First-principles data

Within HSE06 hybrid DFT, ordered Y2Hf0.5Zr0.5P3 (Cmmm) is found to have a calculated E_g of 0.00 eV.